Calculated properties

- (131) Ta$_5$Au surface in Cmmm: GGA-PBEsol surface energy 2.5 J/m^2
- (001) CaNi$_6$Zn$_6$ surface in Immm, without spin polarization: r²SCAN surface energy 1.5 J/m^2
- (311) Fe$_3$Ge surface in Fm$\bar{3}$m: r²SCAN surface energy 1.8 J/m^2
- (031) Ba$_3$CaO$_4$ surface in Amm2: r²SCAN surface energy 0.5 J/m^2
- (130) ScAuAl$_2$ surface in Cmcm: r2SCAN+rVV10 surface energy 1.6 J/m^2
- NaGdI4 in P2/c, (110) surface: r²SCAN surface energy 0.1 J/m^2
- (111) CeIn$_3$ surface in Pm$\bar{3}$m: r²SCAN surface energy 0.8 J/m^2
- (110) praseodymium zirconate pyrochlore surface: r²SCAN surface energy 1.4 J/m^2
- BaAg3Zn2 in Cmcm, (110) surface: r2SCAN+rVV10 surface energy 0.9 J/m^2
- nickel metavanadate (NiV$_2$O$_6$) in P4$_2$/mnm, (100) surface: r2SCAN+U+rVV10 surface energy 0.7 J/m^2
- BiMg2O2(AsO4) in Cmcm, (201) surface: r2SCAN+rVV10 surface energy 1.1 J/m^2
- Cd4GeS6 in Cc, (11-1) surface: r²SCAN surface energy 0.4 J/m^2